First-principles data

At the DFT (PBEsol) level, Si at the P position in ordered In0.25Ga0.5Al0.25P (I-4, #82) (1-in-16 replacement) (remark: doubtful) shows a substitution energy E_sub of 1.9 eV.
At the r2SCAN meta-GGA level, Zn at the In position in intermetallic FePd6In (P4/mmm, #123) (1-in-4 replacement) shows a substitution energy E_sub of 0.6 eV.
At the OFR2 level, Pb at the Al position in intermetallic Sr2PdZnAl6 (R-3, #148) (1-in-24 replacement) (remark: doubtful: it includes the strain energy of another functional's geometry) shows a substitution energy E_sub of 0.9 eV.
According to r2SCAN meta-GGA, Cd at the Ga position (site 2 of 2) in ordered In0.25Ga0.75As0.5Sb0.5 (C2, #5) (1-in-12 replacement) has a substitution energy E_sub of 0.8 eV.